DFT (r2SCAN) predicts that the interface between scandium and AlGaSb2(001) has a specific interfacial energy of -1.61 J/m^2. DFT (r2SCAN) predicts that the interface between silver and Cd2SeTe(110) has a specific interfacial energy of 0.659 J/m^2. DFT (r2SCAN) gives Pt2Si on Ge(001) a specific interfacial energy of 0.573 J/m^2. DFT (r2SCAN) gives the interface between iridium and Cd2SeTe(001) a specific interfacial energy of 1.42 J/m^2. DFT (r2SCAN) gives Ho on AlAs(110) a specific interfacial energy of -2.96 J/m^2. DFT (r2SCAN) gives the interface between vanadium and gallium arsenide (110) a specific interfacial energy of 0.255 J/m^2. DFT (r2SCAN) predicts that the interface between iridium oxide and germanium(001) has a specific interfacial energy of -1.20 J/m^2. DFT (r2SCAN) gives ReSi on Ge(110) a specific interfacial energy of 1.51 J/m^2. DFT (r2SCAN) predicts that the interface between tin and germanium(111) has a specific interfacial energy of 0.346 J/m^2. DFT (r2SCAN) predicts that the interface between osmium and beryllium telluride (110) has a specific interfacial energy of 2.33 J/m^2. DFT (r2SCAN) predicts that the interface between Gd3Si5 and cadmium telluride (001) has a specific interfacial energy of -0.0249 J/m^2. DFT (r2SCAN) predicts that the interface between cobalt disilicide and cadmium selenide (0001) has a specific interfacial energy of 1.48 J/m^2.